adsorbed Co cluster of size n = 5 on Ta(110), best structure from the search, no reaction with the substrate by RPBE (remark: the same calculation in r2SCAN+rVV10 missed its lab check; its magnetic state differs between methods) -> energy gain per atom on clustering of isolated adatoms (positive if clustering is favorable) -0.04 eV, ΔE for detaching one adatom to infinite separation on the surface 0.03 eV, formation energy per atom relative to the bulk metal 0.02 eV, per-atom atomisation energy of the adsorbed cluster into gas-phase atoms, leaving the clean slab 4.33 eV, fragmentation energy, N → 3 + 2 atoms, both fragments adsorbed 0.14 eV
5-atom Ni cluster on α-cristobalite SiO₂(101) at 4.9 F nm⁻², best structure from the search, no reaction with the substrate by r2SCAN+rVV10 (remark: this method missed its lab check; an atom lies within the surface; includes the cost of raising sunken adatoms to the surface) -> energy gain per atom on clustering of isolated adatoms (positive if clustering is favorable) 1.66 eV, ΔE for detaching one adatom to infinite separation on the surface 2.49 eV
adsorbed Pt cluster of size n = 5 on Cu(100), best structure from the search, no reaction with the substrate by RPBE (remark: the same calculation in r2SCAN+rVV10 missed its lab check; a larger cell may hold a lower, longer shape) -> energy gain per atom on clustering of isolated adatoms (positive if clustering is favorable) 0.26 eV, ΔE for detaching one adatom to infinite separation on the surface 0.56 eV, formation energy per atom relative to the bulk metal 0.18 eV, per-atom atomisation energy of the adsorbed cluster into gas-phase atoms, leaving the clean slab 4.65 eV, fragmentation energy, N → 3 + 2 atoms, both fragments adsorbed 0.48 eV
Sn_4 on single-layer MoS₂, best structure from the search, no reaction with the substrate by DFT-PBEsol (remark: the same calculation in r2SCAN+rVV10 missed its lab check) -> energy gain per atom on clustering of isolated adatoms (positive if clustering is favorable) 1.47 eV, ΔE for detaching one adatom to infinite separation on the surface 2.04 eV, fragmentation energy, N → 2 + 2 atoms, both fragments adsorbed 2.16 eV